Calculated properties

Ni (Fm-3m), adsorbed atomic S on the (111) surface, surface: vicinal (557) (no reconstruction), step: type A (close-packed, square microfacet), terrace width: 12.0 Å, coverage: 1 S per 7.3 Å of step, site: terrace-center fcc, coordination: 3 terrace Ni | PBEsol | magnetic moment on the S atom: 0.0 μB